Calculated properties

* pristine Ru(0001), surface Ru atom (bonded to 9 Ru, and to Cl of the adsorbate; level with the adsorbate-free surface's top heavy atom; one of 4 alike) beside the adsorbed product of the step WCl5 → WCl4* + Cl*, coverage 0.99 × 10¹⁴ cm⁻²: RPBE ΔSCF on r2SCAN+rVV10 geometries (remark: its lab check passed, but had no case like this; the product may have lower forms) Ru 3d5/2 core-level binding energy (CLBE, Fermi-level reference, aligned to one measured peak) 279.74 eV, Ru 3d5/2 CLS relative to the substrate component -0.26 eV